First-principles data

formula, symmetry, case, theory, remark, surface formation energy [J/m2]
B6As, R-3m, (10-14) surface, r2SCAN, may be polar, 2.75
YV6Sn6 (10-10), #191, -, r²SCAN+rVV10, -, 1.84
Mg4Te3Se (113), #115, -, r2SCAN, -, 0.48
Tl2ThTe3 (001), #12, -, r²SCAN+rVV10, -, 0.30
Li5PS (0001), #194, -, r2SCAN, -, 0.43
KCdAs, P4/nmm, (001) surface, r²SCAN+rVV10, -, 0.24
Cu6Al5, Cm, (111) surface, r2SCAN, -, 1.17
popovite (Cu5O2(AsO4)2), -, (111) facet, r2SCAN, -, 0.57